Computed values

Calculations on a neutral Ga antisite on the Al site (site 1 of 2) in tetragonal Al3Ga2InP6 (P-4m2, No. 115) (24-atom simulation cell, with respect to the elemental phases) with r2SCAN meta-GGA yield a defect formation energy of 0.44 eV.
With r2SCAN meta-GGA, we obtain for a neutral Al vacancy in Sc4Ag2ZnAl (R-3m) (32-atom cell, from the pure elements) a defect formation energy of 1.99 eV.